DFT results

compound & space group & case & method & remark & result \\
\hline
MgZnS2 & P-4m2 & bands: hse06, direction: fastest, kelvin: 300, field: 100, length: 50, deformation: 0.5 & ensemble Monte Carlo (on r2SCAN's valleys corrected by HSE06, with an input set by hand) & with an input chosen by hand & transient electron drift velocity averaged over the initial 50 nm at 100 kV/cm 1.48 10⁷ cm/s; electron drift mobility in the field direction from Monte Carlo simulation 300 cm2/V·s \\
In₃MgGeP₅ & C222₁ & bands: hse06, direction: fastest, kelvin: 300, field: 100, length: 50 & ensemble Monte Carlo (on r2SCAN's valleys corrected by HSE06) & - & transient electron drift velocity averaged over the initial 50 nm at 100 kV/cm 2.13 10⁷ cm/s; electron drift mobility in the field direction from Monte Carlo simulation 2300 cm2/V·s \\
ordered Cd₀.₇₅Zn₀.₂₅S & P6₃mc & - & ensemble Monte Carlo (on r2SCAN's valleys corrected by HSE06) & - & transient electron drift velocity averaged over the initial 50 nm at 100 kV/cm 2.43 10⁷ cm/s; electron drift velocity vd at E = 100 kV/cm 1.55 10⁷ cm/s \\
Zn₂MgSe₂S & P3m1 & bands: hse06, direction: fastest, kelvin: 300, field: 100, length: 50 & ensemble Monte Carlo (on r2SCAN's valleys corrected by HSE06) & - & transient electron drift velocity averaged over the initial 50 nm at 100 kV/cm 2.67 10⁷ cm/s; electron drift mobility in the field direction from Monte Carlo simulation 590 cm2/V·s \\
Li2In4AlAs3Se4 & I-4m2 & bands: hse06, direction: fastest, kelvin: 300, field: 100, length: 50 & ensemble Monte Carlo (on r2SCAN's valleys corrected by HSE06) & - & transient electron drift velocity averaged over the initial 50 nm at 100 kV/cm 3.94 10⁷ cm/s; electron drift mobility in the field direction from Monte Carlo simulation 1500 cm2/V·s \\
ordered Cd₀.₂₅Zn₀.₇₅Se & I4̄2m & bands: hse06, direction: fastest, kelvin: 300, field: 100, length: 50 & ensemble Monte Carlo (on r2SCAN's valleys corrected by HSE06) & - & transient electron drift velocity averaged over the initial 50 nm at 100 kV/cm 3.56 10⁷ cm/s; electron drift mobility in the field direction from Monte Carlo simulation 920 cm2/V·s \\
In4Se3S & P63mc & - & ensemble Monte Carlo (on r2SCAN's valleys corrected by HSE06) & - & transient electron drift velocity averaged over the initial 50 nm at 100 kV/cm 2.88 10⁷ cm/s; electron drift velocity vd at E = 100 kV/cm 0.56 10⁷ cm/s \\
indium phosphide & - & - & ensemble Monte Carlo (on r2SCAN's valleys corrected by HSE06) & - & transient electron drift velocity averaged over the initial 50 nm at 100 kV/cm 4.66 10⁷ cm/s; electron drift velocity vd at E = 100 kV/cm 0.93 10⁷ cm/s \\
InCd₂AsS₂ & Cmc2₁ & bands: hse06, direction: fastest, kelvin: 300, field: 100, length: 50 & ensemble Monte Carlo (on r2SCAN's valleys corrected by HSE06) & - & transient electron drift velocity averaged over the initial 50 nm at 100 kV/cm 3.97 10⁷ cm/s; electron drift mobility in the field direction from Monte Carlo simulation 1400 cm2/V·s \\
Cd₂Si₃Se₇S & Cm & - & ensemble Monte Carlo (on r2SCAN's valleys corrected by HSE06) & - & transient electron drift velocity averaged over the initial 50 nm at 100 kV/cm 0.97 10⁷ cm/s; electron drift velocity vd at E = 100 kV/cm 0.99 10⁷ cm/s \\
Cd₂Si₃Se₆S₂ & P2 & bands: r2scan, direction: fastest, kelvin: 300, field: 100, length: 50 & Monte Carlo on r2SCAN's valleys & - & transient electron drift velocity averaged over the initial 50 nm at 100 kV/cm 0.91 10⁷ cm/s; electron drift mobility in the field direction from Monte Carlo simulation 150 cm2/V·s \\
CdZnS2 & I-42d & bands: hse06, direction: fastest, kelvin: 300, field: 100, length: 50 & ensemble Monte Carlo (on r2SCAN's valleys corrected by HSE06) & - & transient electron drift velocity averaged over the initial 50 nm at 100 kV/cm 2.30 10⁷ cm/s; electron drift mobility in the field direction from Monte Carlo simulation 520 cm2/V·s \\
Ruddlesden-Popper barium orthostannate & - & bands: hse06, direction: fastest, kelvin: 300, field: 100, length: 50, height: 2.16 & ensemble Monte Carlo (on r2SCAN's valleys corrected by HSE06, with an input set by hand) & with an input chosen by hand & transient electron drift velocity averaged over the initial 50 nm at 100 kV/cm 0.61 10⁷ cm/s; electron drift mobility in the field direction from Monte Carlo simulation 82 cm2/V·s \\
In₄Mg₂Se₃S₅ & P3m1 & - & ensemble Monte Carlo (on r2SCAN's valleys corrected by HSE06) & - & transient electron drift velocity averaged over the initial 50 nm at 100 kV/cm 2.08 10⁷ cm/s; electron drift velocity vd at E = 100 kV/cm 1.53 10⁷ cm/s \\
gamma-magnesium orthosilicate & - & bands: hse06, direction: fastest, kelvin: 300, field: 100, length: 50 & ensemble Monte Carlo (on r2SCAN's valleys corrected by HSE06) & - & transient electron drift velocity averaged over the initial 50 nm at 100 kV/cm 1.00 10⁷ cm/s; electron drift mobility in the field direction from Monte Carlo simulation 250 cm2/V·s \\
MgHg₂CdS₄ (magnesium mercury cadmium sulfide) & I4̄2m & - & ensemble Monte Carlo (on r2SCAN's valleys corrected by HSE06) & - & transient electron drift velocity averaged over the initial 50 nm at 100 kV/cm 2.38 10⁷ cm/s; electron drift velocity vd at E = 100 kV/cm 1.53 10⁷ cm/s \\
inverse spinel magnesium orthostannate & Imma & bands: r2scan, direction: fastest, kelvin: 300, field: 100, length: 50 & Monte Carlo on r2SCAN's valleys & - & transient electron drift velocity averaged over the initial 50 nm at 100 kV/cm 1.13 10⁷ cm/s; electron drift mobility in the field direction from Monte Carlo simulation 270 cm2/V·s \\
KCuTe (potassium copper telluride) & P6₃/mmc & bands: hse06, direction: fastest, kelvin: 300, field: 100, length: 50 & ensemble Monte Carlo (on r2SCAN's valleys corrected by HSE06) & - & transient electron drift velocity averaged over the initial 50 nm at 100 kV/cm 2.74 10⁷ cm/s; electron drift mobility in the field direction from Monte Carlo simulation 700 cm2/V·s \\
ordered In₀.₈₇₅Ga₀.₁₂₅P & F4̄3m & - & ensemble Monte Carlo (on r2SCAN's valleys corrected by HSE06) & - & transient electron drift velocity averaged over the initial 50 nm at 100 kV/cm 4.18 10⁷ cm/s; electron drift velocity vd at E = 100 kV/cm 0.86 10⁷ cm/s \\
AgBS₂ & I4̄2d & - & ensemble Monte Carlo (on r2SCAN's valleys corrected by HSE06) & - & transient electron drift velocity averaged over the initial 50 nm at 100 kV/cm 1.81 10⁷ cm/s; electron drift velocity vd at E = 100 kV/cm 1.62 10⁷ cm/s \\
Ag₂MgSnS₄ (silver magnesium tin sulfide) & I4̄2m & bands: hse06, direction: fastest, kelvin: 300, field: 100, length: 50 & ensemble Monte Carlo (on r2SCAN's valleys corrected by HSE06) & - & transient electron drift velocity averaged over the initial 50 nm at 100 kV/cm 2.05 10⁷ cm/s; electron drift mobility in the field direction from Monte Carlo simulation 530 cm2/V·s \\